Calculated properties

H at an interstitial site in amorphous In-Si oxide (In:Si = 5:1 at. ratio), charge +1, as a hydroxyl whose O is bonded to In at 2.05 Å, In at 2.15 Å, with the next O 1.64 Å from H / r2SCAN (remark: a learned potential made the glass; this method's wavenumbers just missed their lab check) / harmonic O-H stretch wavenumber: 3102 cm-1 / O-H bond length: 0.995 Å / Bader charge of H: 0.61 e
Si2CN4 [Aea2, No. 41], Pd in an interstitial position / DD-RSH-CAM (remark: a lower state may be missing; this method missed its lab check) / highest stable charge: 2 e
SiH2Cl2 adsorbed on the bare (111) surface of Si in a (2×2) adatom plus rest-atom reconstruction, coverage 0.65 per nm², intact / r²SCAN+rVV10 (remark: at best metastable, as a reacted form is lower in r2SCAN+rVV10) / deformation energy of the surface: 0.00 eV / deformation energy of the adsorbate: 0.00 eV / interaction energy of the deformed adsorbate and surface: -0.40 eV / nonlocal dispersion term of the adsorption energy: -0.25 eV / zero-point energy change on adsorption: 0.01 eV / highest harmonic wavenumber of the adsorbate: 2271 cm-1
GaAlSb2 [P-4m2, No. 115], Re substitutional on Ga, an ordered alloy / r²SCAN+rVV10 / distance from the Re atom to its nearest neighbour, Sb (charge +1): 2.60 Å / displacement of the Re atom from the lattice site (charge +1): 0.05 Å / distance from the Re atom to its nearest neighbour, Sb (charge 0): 2.59 Å / displacement of the Re atom from the lattice site (charge 0): 0.04 Å
yttrium-doped HfO2, monoclinic P21/c polymorph, 6.25% cation-site substitution, 1.56% of O sites vacant as compensation, clamped to the polar phase's (001) plane at -1% biaxial strain, in its own lowest orientation, one quasi-random Hf30Y2O63 cell / r2SCAN (remark: not checked against measurements) / energy relative to the polar Pca21 film: -38.7 meV per formula unit
OH-covered SiO2 (101) surface (α-cristobalite model) with 4.9 (Si-O)3Si-OH groups per nm², etch step (*NH)(*O)2SiF + HF(g) + NH3(g) → (*O)2SiF2···*NH2 + NH3(g) (HF adding across the Si-N back bond, with NH3 as the proton's relay; NH in place of one of the site's O neighbours), 1.63 nm² cell / r²SCAN+rVV10 (remark: this method missed its lab check on barriers; a higher saddle may lie on the way; the saddle covers only a later part of the step) / activation barrier (from the adsorbed state): 0.53 eV / transition-state energy (relative to the separated reactants): -1.10 eV / overall barrier (largest rise from any state to a later one, desorption included): 1.00 eV
amorphous In-Zn oxide (In:Zn = 1:5), O atom (neighbours Zn at 1.89 Å (which has 3 O), Zn at 1.98 Å (4 O), Zn at 2.13 Å (4 O), Zn at 2.15 Å (4 O); 1.61 Å from the defect) at an O vacancy (charge +2; the missing O was bonded to 4 Zn; nearest metals Zn at 1.9 Å, Zn at 1.9 Å, Zn at 2.1 Å, Zn at 2.3 Å and Zn at 3.4 Å), 1 eV broadening, energy scale calibrated to ZnO's measured peak / r²SCAN with a full core hole (remark: not checked against measurements; a learned potential made the glass; includes a lasting rearrangement of the glass) / peak cross-section of the O K-edge absorption (1st of 3 peaks): 1.11 Mb / peak cross-section of the O K-edge absorption (2nd of 3 peaks): 0.48 Mb / peak cross-section of the O K-edge absorption (3rd of 3 peaks): 0.40 Mb
CoSi2 [Fm-3m, No. 225], fluorite-type structure, in shear on (110) along [1-10], other stresses relaxed / PBEsol (remark: not checked against measurements; in r2SCAN an instability sets in before the peak) / engineering shear strain at the peak stress: 49 %
monoclinic HfO2, Ta–Mg complex (Ta_Hf–Mg_Hf), charge -2, spin 1/2, about C1 symmetry, nucleus: Ta with 7 O at 1.98 to 2.25 Å, part of the defect and with the most spin / r²SCAN on HSE06 geometries / net spin on the atom (in its Voronoi cell): 0.629 electrons
GaP, Cr substitutional on Ga, charge 0, spin 3/2, about C3v symmetry, nucleus: P with 3 Ga at 2.35 Å and 1 Cr at 2.38 Å, 2.38 Å from the atom with the most spin / PBEsol on HSE06 geometries / net spin on the atom (in its Voronoi cell): 0.025 electrons
single Rh interstitial in amorphous sp² BN, Fermi level at mid-gap / HSE06 on r²SCAN geometries (remark: not checked against measurements; the glass is a bond-switching model; no lower charge was tried; the guest binds to a flaw of the glass in some cells) / most stable charge state: 0.00 e
bare Cu(111), surface Cu atom (bonded to 9 Cu, and to Cl of the adsorbate; 0.1 Å above the adsorbate-free surface's top heavy atom; one of 3 alike) beside the adsorbed product of the step AlCl3 → AlCl2* + Cl*, coverage 1.14 per nm² / r²SCAN on r²SCAN+rVV10 geometries (remark: the product may have lower forms) / Bader charge of Cu (ground state): 0.14 e / Bader charge of Cu (with the core hole, counting its charge): 0.64 e / range of the initial-state Cu 2p3/2 shifts over the like atoms (highest less lowest): 0.06 eV
Nb4N3 [I4/mmm, No. 139], Y diffusing by the vacancy mechanism, on Nb's site, paired with a vacancy of Nb / RPBE on r²SCAN geometries (remark: not checked against measurements) / solute-vacancy binding energy (positive if they attract): 0.07 eV
near-interface In_Hf in an a-HfO2/a-In3GaZn2O8 stack, 0.0 Å into the amorphous In3GaZn2O8 from interface 1, at a site bonded to 6 O / HSE06 (remark: one site in one model; a metastable level; the glass itself may hold the carrier; involves a charge at which the stack's own anions bond to each other; this method missed its lab check; includes rebonding) / mass-weighted displacement ΔQ between the charge states (+1/0): 5.4 amu^½ Å
clean GaAs(110), reaction Mg (adatom) + Ga (top layer) → Mg (top layer) + Ga (adatom) (incorporation of an adatom), 1.35 nm² cell / ωB97M-V//r²SCAN+rVV10 (remark: not checked against measurements) / incorporation energy (negative if favourable): -0.46 eV
monoclinic ZrO2 [P2_1/c, No. 14], La–Cl complex (La_Zr–Cl_O), charge -1, spin 1/2, on the O site with 3 Zr at a mean 2.09 Å, about C1 symmetry, nucleus: O with 4 Zr at 2.13 to 2.30 Å, 3.76 Å from the atom with the most spin / HSE06 / principal ¹⁷O hyperfine value (smallest in size): 1.42 MHz / principal ¹⁷O hyperfine value (middle in size): 1.56 MHz / principal ¹⁷O hyperfine value (largest in size): -5.03 MHz / core-polarization part of the isotropic ¹⁷O hyperfine coupling: 1.39 MHz